Calculated properties

Compound; Space group; Method; Remark; V/N [A^3/atom]
AuC6; P6/mmm; r2SCAN+SOC; doubtful: it relaxed to a cell whose proportions differ from the given one's by over 8%; 13.5